Calculations on the fragmentation of adsorbed SiBr3N(CH3)2 into N(CH3)2 and SiBr3 adspecies on Si-terminated TiSi2(111), Strukturbericht C54 with harmonic transition-state theory on r²SCAN+rVV10//rev-vdW-DF2 (remark: the same calculation in rev-vdW-DF2 missed its lab check on barriers; a lower path, on which other bonds change too, may exist; only an estimate, as no saddle converged; further bonds break past the saddle) yield a log10 k_f(200 °C) in s⁻¹ of 0.8, a log10 k_f(300 °C) in s⁻¹ of 2.8, a log10 k_f(400 °C) in s⁻¹ of 4.3, a 300 °C reverse rate constant per site at unit coverages, log10(k/s⁻¹) of -2.6 and a log10 of the reaction probability per incident gas molecule at 300 °C of -9.5.
With optB88-vdW//rev-vdW-DF2, we obtain for ring-opening reaction of cyclo[C(CH2CH3)(O)CHCCHCHCH]* to adsorbed CH3CH2C(O)CHCCHCHCH over Ru(0001) (remark: the same calculation in rev-vdW-DF2 missed its lab check) a barrier height from the adsorbed reactant to the transition state of 0.96 eV.
With transition-state theory on HSE06-D3(BJ)//r²SCAN+rVV10, we obtain for the reaction O-H* + HfCp(NMe2)3 → O-Hf(C5H5)(NMe2)2* + HNMe2 (HfCp(NMe2)3 = (cyclopentadienyl)tris(dimethylamido)hafnium) on amorphous HfO2 with 6.7 OH per nm² (1.19 nm² cell, gas at 10 Pa) (remark: r2SCAN+rVV10 missed its lab check on sticking probabilities; a lower path may exist; includes a rearrangement of the surface; one patch of a glass that a learned potential made) a decadic logarithm of the rate coefficient in s⁻¹ for reaction out of the adsorbed state at 250 °C of 12.7.
With ωB97M-V/C-PCM//B3LYP-D4 with no outer waters, we obtain for [BiCl3(H2O)3] + Cl⁻ = [BiCl4(H2O)2]⁻ + H2O in water (remark: the same calculation in ωB97M-V/SMD missed its lab check) a log10 of the stability constant at 25 °C of 6.1.
Calculations on polar orthorhombic (Pca21) ZrO2 with Ti on 6.25% of the cation sites (polar-phase (111) in-plane lattice, ε_∥ = -1%, this phase in its lowest-energy epitaxial orientation, single quasirandom Zr30Ti2O64 supercell) with HSE06 on r²SCAN+rVV10 geometries (remark: not checked against measurements) yield a calculated band gap E_g (counting any defect levels) of 4.72 eV.
Calculations on the gas-phase abstraction Ru(acac)2(CO)2 + H → Ru(CH3C(O)CHC(CH2)O)(acac)(CO)2 + H2 (acac: acetylacetonate) with ωB97X-D3(BJ) yield a R_C–H (reacting bond in reactant 1) of 1.10 Å, a C-H Mayer BO (reacting bond, reactant 1) of 0.96, a Hirshfeld atomic charge on ruthenium in reactant 1 of 0.45 e and a reaction-centre C charge in the first reactant by Hirshfeld partitioning of -0.11 e.
With transition-state theory on optB88-vdW//r²SCAN+rVV10, we obtain for the reaction PhCOOH → C7H5O2* + H* (PhCOOH = benzoic acid) on amorphous Si3N4 with 4.3 NH2 and 4.3 NH per nm² (1.16 nm² cell, gas at 10 Pa) (remark: r2SCAN+rVV10 missed its lab check on sticking probabilities; its edge-sharing tetrahedra may be unusually reactive; no saddle was found; one patch of a glass that a learned potential made; the product can fall back, so it assumes a further step that takes 1 s; the slab has a lower form) a base-10 logarithm of the per-site net rate in s⁻¹ at 150 °C, assuming no competing reactions of 2.1, a base-10 logarithm of the per-site net rate in s⁻¹ at 250 °C, assuming no competing reactions of -1.1, a base-10 logarithm of the per-site net rate in s⁻¹ at 350 °C, assuming no competing reactions of -3.2 and a base-10 logarithm of the per-site net rate in s⁻¹ at 450 °C, assuming no competing reactions of -4.7.
With rev-vdW-DF2//r²SCAN+rVV10, we obtain for H2O adsorbed on a full inhibitor layer of acetylacetone (enol) (bound by Hacac + OH* → C5H7O2* + H2O; 3.0 per nm²) on hydroxylated monoclinic ZrO2(-111), with 4.5 bridging OH per nm² (1.33 nm² cell) (remark: r2SCAN+rVV10 missed its lab check on layers' densities and losses) a molecular ΔE_ads (negative for binding) of -0.73 eV.
Calculations on the reaction S(g) → S(surface) on S-adsorbed Ir(111) (θ = 15.7 S/nm², initially adsorbate-free surface) (periodic surface cell, 0.76 nm² in area) with r²SCAN+rVV10 (remark: this method missed its lab check; a rebuilt layer, which a real surface needn't reach) yield a mean energy of reaction for building up this coverage from zero of -4.01 eV.
With transition-state theory on r²SCAN+rVV10, we obtain for the reaction MoCl5 → MoCl4* + Cl* at a full inhibitor layer of 1,3-diisopropylimidazol-2-ylidene (bound by IiPr → C9H15N2* + ½ H2; 1.3 per nm²) on bare W(110) (1.48 nm² cell, gas at 10 Pa) (remark: not checked against measurements; an unconfirmed saddle; the inhibitors move aside, over an unknown barrier; with estimated vibrations) an Arrhenius activation energy of the surface reaction starting from the adsorbed state at 400 °C of 0.16 eV, a log10 of the forward prefactor in s⁻¹ at 400 °C, with the adsorbed state as the initial state of 13.2, a decadic logarithm of the rate coefficient in s⁻¹ for reaction out of the adsorbed state at 400 °C of 12.0 and a log10 of the reaction probability per surface collision at 400 °C of 0.0.
Calculations on the gas-phase reaction Ge(NEtMe)4 → Ge(NHMe)(NEtMe)3 + C2H4 with ωB97M(2)//PBE0-D3(BJ) (remark: not checked against measurements) yield an enthalpy of activation at 298 K (one step) of 275.1 kJ/mol.
With optB88-vdW//rev-vdW-DF2, we obtain for CCN(ads) → C2(ads) + N(ads) on Si-terminated CoSi2(111) (remark: not checked against measurements; the surface itself rearranges) a surface reaction energy ΔE, each adsorbate in its own cell of 0.75 eV.
Calculations on Ga-doped, O-deficient tetragonal Hf0.5Zr0.5O2 (P42/nmc) with Ga on 6.25% of cation sites and compensating vacancies on 1.56% of O sites (polar-phase (111) in-plane lattice, ε_∥ = -3%, this phase in its lowest-energy epitaxial orientation, single quasirandom Hf15Zr15Ga2O63 supercell) with LDA (remark: the same calculation in r2SCAN+rVV10 missed its lab check; the tetragonal cell is distorted, and is tetragonal only on average) yield a tr(ε^S)/3 (static, relative) of 27.5, a clamped out-of-plane static dielectric constant, with the fourfold axis tilted about 55° from the normal of 31.1, a smallest principal component of the clamped static dielectric tensor of 17.3, a middle eigenvalue of the static dielectric tensor at fixed strain of 27.4 and a largest eigenvalue of the static dielectric tensor at fixed strain of 37.9.
With a collision-limit estimate on PBE0-D3(BJ) with Lindemann falloff, we obtain for the gas-phase reaction WO2Cl → WO2 + Cl (remark: not checked against measurements) a log10(k_max / s⁻¹) at 300 °C in 100 Pa N2, with k_max an upper bound on the rate constant of -29.6.
Calculations on an isolated system of one neutral tantalum atom and one neutral bismuth atom (lowest of the calculated electronic states) with scalar-relativistic r²SCAN yield a highest occupied molecular orbital (HOMO) energy at r = 1.6 Å of -4.54 eV, a highest occupied molecular orbital (HOMO) energy at r = 1.8 Å of -4.75 eV, a highest occupied molecular orbital (HOMO) energy at r = 2 Å of -4.95 eV, a highest occupied molecular orbital (HOMO) energy at r = 2.2 Å of -4.92 eV and a highest occupied molecular orbital (HOMO) energy at r = 2.4 Å of -5.01 eV.
With LAK + Boltzmann transport, we obtain for face-centred cubic aluminum (111) surface carrying one chlorine adatom per surface cell (surface unit cell of area 111 Å²) (remark: the same calculation in r2SCAN missed its lab check) a degree of diffuse electron scattering, 1 - p (0 when purely specular) of 0.499, a one surface's contribution to (ρ − ρ_0)d in a thick film of 4.82 μΩ cm nm, a σ_diff per defect of 2.4 Å² and a rise in ρd above the clean-surface value, normalised to one defect per nm² of 0.23 μΩ cm nm.
With a collision-limit estimate on ωB97M-V//PBE0-D3(BJ), we obtain for the gas-phase reaction TiEt2 → TiEt + Et (remark: not checked against measurements; a ground state's spin is unsure) a maximum possible log10 k∞ at 200 °C, k∞ in s⁻¹ of -6.9, a maximum possible log10 k∞ at 300 °C, k∞ in s⁻¹ of -2.3 and a maximum possible log10 k∞ at 400 °C, k∞ in s⁻¹ of 0.9.
Calculations on gaseous SbMe2(NHMe)⁺ (doublet, cation of: dimethyl(methylamido)antimony) with ωB97X-D3(BJ) yield a zero-point vibrational energy of 3.465 eV.
Calculations on a Ga dangling bond back-bonded to three N atoms near the SiO2/GaN(1-100) interface (depth in GaN = 0.6 Å, relative to interface 1) with TASK (remark: one site in one model; the same calculation in HSE06 failed its lab check on Si and SiC) yield an effective correlation energy U_eff at charge state 0 of 1.27 eV.
With harmonic transition-state theory on r²SCAN+rVV10//rev-vdW-DF2, we obtain for the reaction ScHCp2* + H* → ScCp2* + H2* on Al/Sc-terminated Al3Sc(111) (remark: the same calculation in rev-vdW-DF2 missed its lab check on barriers; only an estimate, as no saddle converged) a log₁₀(k_1/s⁻¹), forward step, per site with θ = 1 for each adsorbed reactant, T = 200 °C of -1.1, a log₁₀(k_1/s⁻¹), forward step, per site with θ = 1 for each adsorbed reactant, T = 300 °C of 1.4, a log₁₀(k_1/s⁻¹), forward step, per site with θ = 1 for each adsorbed reactant, T = 400 °C of 3.1 and a 300 °C reverse rate constant per site at unit coverages, log10(k/s⁻¹) of 6.4.
With GGA-PBEsol, we obtain for an unsupported 1.84-nm-thick nanosheet with (100) faces, made of AlCo in Pm-3m (atomic layers: 13, termination: Al on both faces) a geometry-optimised interlayer separation (layers 1 and 2 from the top) of 1.313 Å, a geometry-optimised interlayer separation (layers 2 and 3 from the top) of 1.482 Å and a geometry-optimised interlayer separation (layers 3 and 4 from the top) of 1.429 Å.
Calculations on a free-standing (101) slab of tetragonal (P42/nmc) HfO2 with 6 cation layers (indexed using lattice constants 3.6 × 3.6 × 5.2 Å, uncoated, 1 V_O and 2 Hf-site Dy per lateral cell of 45 Å², dopants confined to the outermost cation plane) with one-shot HSE06 on r²SCAN+rVV10 orbitals and geometries (remark: not checked against measurements; the doped film is only metastable) yield a solution energy (taking up bixbyite Dy2O3 and giving off monoclinic HfO2) of -0.877 eV per Dy.
Calculations on the gas-phase dissociative ionization e⁻ + Pd(acac) → Pd + acac⁺ (rearranged) + 2 e⁻ (acac: acetylacetonato) with r²SCAN-D4//ωB97X-D3(BJ) (remark: not checked against measurements) yield an E_th (thermochemical, 0 K) of 11.45 eV.
Calculations on Heusler AlScCu2 with LAK (remark: not checked against measurements) yield a ρ₀λ figure of merit in the constant-mean-free-path approximation of 12.9 ×10⁻¹⁶ Ω m².
With r²SCAN-D4//ωB97X-D3(BJ), we obtain for the gas-phase ion-pair formation e⁻ + HfHCl3 → HfCl3⁺ + H⁻ + e⁻ (remark: not checked against measurements) an E_th (thermochemical, 0 K) of 10.26 eV.
Calculations on the reaction O-H* + Ru(chd)(CO)3 → O-Ru(CO)3(chd·H)* (Ru(chd)(CO)3 = tricarbonyl(1,3-cyclohexadiene)ruthenium) at a full inhibitor layer of trimethoxy(propyl)silane (bound by Si(nPr)(OMe)3 + H* → SiC5H13O2* + CH4O; 2.8 per nm²) on amorphous SiO2 surface bearing 4.1 OH groups per nm² (lateral cell area 1.45 nm², under 10 Pa of gas) with transition-state theory on rev-vdW-DF2//r²SCAN+rVV10 (remark: not checked against measurements; from a constrained structure, not a true saddle; one patch of a glass that a learned potential made; the final products' energy is unknown; the slab has a lower form; with estimated vibrations) yield a base-10 logarithm of the per-site net rate in s⁻¹ at 150 °C, assuming no competing reactions of -67.6, a base-10 logarithm of the per-site net rate in s⁻¹ at 250 °C, assuming no competing reactions of -55.1 and a base-10 logarithm of the per-site net rate in s⁻¹ at 350 °C, assuming no competing reactions of -46.5.
With r²SCAN, we obtain for an O atom (neighbours Ga at 1.83 Å (which has 4 O), Ga at 1.83 Å (4 O), In at 2.11 Å (6 O)) in amorphous InGaO_x (In/Ga = 1/1) (non-defective cell, melt-quench realization 1) (remark: not checked against measurements; a learned potential made the glass) a ΔE_B(O 1s, initial state) with respect to the pristine-film O average of 0.78 eV.
With r²SCAN + Landauer transport, we obtain for the (21-32) twin boundary in WC-type WC (remark: this method missed its lab check on pure metals' clean boundaries) an areal resistance of 8.32 fΩ m², a mean reflection coefficient for electrons of 69.5 % and a specific Landauer conductance (per unit area) of 0.08359 ×10¹⁵ S/m².
Calculations on a Si dangling bond (backed by two Si and one O) with Sb in place of the Si near the interface of HfO2/SiO2 on Si(001) (depth 0.6 Å in the Si, upper (001) face against SiO2, interface 1) with HSE06 (remark: one site in one model; shallow levels aren't counted) yield a charge state stable for all Fermi levels in the Si band gap of 0.00 e.
With r²SCAN+rVV10, we obtain for initially bare a-InGaZnO4 with 6.0 HF adsorbed per nm² (periodic surface cell, 1.16 nm² in area) (remark: a rebuilt layer, which a real surface needn't reach; one patch of a glass that a learned potential made) a mean net atomic charge (Bader) before modification, surface Zn that gains 1 added F neighbours of 1.28 e, a final-state mean Bader charge of surface zinc bonded to 1 added F of 1.38 e, an avg. Zn-O back bond length, surface before modification, intact bonds, surface Zn with 1 added F of 1.988 Å and an average length of the unbroken Zn–O back bonds after surface modification, for surface Zn atoms with 1 added F attached of 2.018 Å.
With transition-state theory on HSE06-D3(BJ)//r²SCAN+rVV10, we obtain for the reaction O-H* + Si2H6 → O-SiH3* + SiH4 on a-Si2N2O with NH2, OH and NH surface densities of 1.7, 3.4 and 3.4 nm⁻² (lateral cell area 1.18 nm², under 10 Pa of gas) (remark: r2SCAN+rVV10 missed its lab check on sticking probabilities; its edge-sharing tetrahedra may be unusually reactive; one patch of a glass that a learned potential made; the slab has a lower form; with estimated vibrations) a decadic logarithm of the rate coefficient in s⁻¹ for reaction out of the adsorbed state at 250 °C of -3.7.
With r²SCAN, we obtain for H interstitial near the interface of SiO2 and Si0.75Ge0.25(001) strained to Si (8.3 Å deep in Si0.75Ge0.25 (interface 1), coordination 1 Ge + 1 Si in charge state +1, 1 Si in charge state -1) (remark: one site in one model; a metastable level in HSE06; the same calculation in HSE06 missed its lab check) an ε(+1/0) − E_VBM, Si0.75Ge0.25 of 0.45 eV and an ε(0/-1) − E_VBM, Si0.75Ge0.25 of 0.04 eV.